Computed values

Crystal & Case & Functional & Remark & Result \\
\hline
SiOCH, modeled as methylated amorphous SiO$_{2}$ with 2.8 Si-CH$_{3}$ and 1.4 OH per nm² & reaction O-H* + Si(OH)(OtBu)3 → O-Si(OH)(OtBu)2* + tBuOH (Si(OH)(OtBu)3 = tris(tert-butoxy)(hydroxy)silane), 1.45 nm² cell & ωB97M-V//r2SCAN+rVV10 & not checked against measurements; one patch of a glass that a learned potential made; the slab may have a lower form & ΔE$_{r}$ for forming the adsorbed products from the non-interacting reactants -1.24 eV; E(separated products) − E(separated reactants) -0.60 eV; reaction energy between isolated reactants and isolated products, surface annealed -0.75 eV; energy cost of desorbing the volatile by-product 0.64 eV \\
formation of 2 H* from surface-bound H$_{2}$ on the (110) facet of Mo with C$_{6}$H$_{6}$ already adsorbed at an areal density of 2.3 nm⁻² & 1.75 nm² cell & RPBE//rev-vdW-DF2 & not checked against measurements & reaction energy at infinite separation of the adsorbed species -0.88 eV \\
clean Ru(0001) surface & reaction Ru(EtCp)2 → C14H17Ru* + H* (by C-H scission; Ru(EtCp)2 = bis(ethylcyclopentadienyl)ruthenium) at a full inhibitor layer of diethyl disulfide (bound by Et2S2 → 2 C2H5S*; 2.5 per nm²), 1.57 nm² cell & rev-vdW-DF2//r2SCAN+rVV10 & not checked against measurements; the inhibitors move aside, over an unknown barrier & ΔE$_{r}$ for forming the adsorbed products from the non-interacting reactants 0.11 eV \\
the reaction CHOH* → CH* + OH* on Ir(111) & - & rev-vdW-DF2 & not checked against measurements & reaction energy at infinite separation of the adsorbed species -0.32 eV \\
HfO$_{2}$ with an amorphous structure & reaction Hf-O + NH3 → Hf-NH2 + H-O of one molecule with one Hf-O bond, at one 2.04 Å bond picked as typical, with the attacked Hf bonded to 6 O, and the leaving O to 3 Hf at angles of 103° and 140° to the bond & PBE0-D3(BJ) on r2SCAN+rVV10 geometries & the same calculation in r2SCAN+rVV10 missed its lab check on reaction energies; a learned potential made the glass; other bonds change too; the search is unsure in glasses with a metal; the attacked bond doesn't fully break; counted from a lower form of the glass & ΔE$_{rxn}$ (vs. free molecule + empty glass, negative = favourable) 1.64 eV \\
clean Si(001) 2×1 & reaction Si2H6(g) → Si2H5* + H* (dissociative adsorption) at facing atoms of two dimer rows (bare Si and bare Si), 2.36 nm² cell & HSE06-D3(BJ)//r2SCAN+rVV10 & not checked against measurements; a state with two lone dangling bonds may have a lower, spin-polarized form & E$_{rxn}$ (product vs. separated reactants) -2.45 eV \\
reaction cyclo[C(CF3)CHC(CF3)OSiHO]* → SiHOC(CF3)(CHC(CF3)(O))* on Rh(111) & - & r2SCAN+rVV10//rev-vdW-DF2 & not checked against measurements; the slab's lower magnetic state isn't used & reaction energy at infinite separation of the adsorbed species 0.40 eV \\
reaction CH$_{3}$N(CH$_{3}$)CH$_{2}$C(CH$_{3}$)(O)O* + O* → CH$_{3}$N(CH$_{3}$)CHC(CH$_{3}$)(O)O* + OH* on the Cu(111) surface & - & optB88-vdW//rev-vdW-DF2 & not checked against measurements & reaction energy at infinite separation of the adsorbed species 0.21 eV \\